Calculated properties

the aqueous cleavage of the Ge-Si bond of GeH2(SiH3)-SiH3 (a cluster model of SiGe) by OH⁻, no further explicit waters, etchant at 1 mol/L, direct path with no adduct / ωB97M-V/SMD//B3LYP-D4 (remark: this method missed its lab check; no saddle was found, so a constrained structure stands in for it; with so few waters the separated reactants lie too high, so the etchant seems too reactive) / Gibbs free energy change from the isolated reactants to the first transition state, where the germanium–oxygen bond forms and the germanium–silicon bond breaks, at 25 °C: 66.2 kJ mol⁻¹
bromellite (BeO), substitutional Re on the Be site / DFT-HSE06 (remark: a further charge may be stable) / lower end of the stable charge-state range: -5 e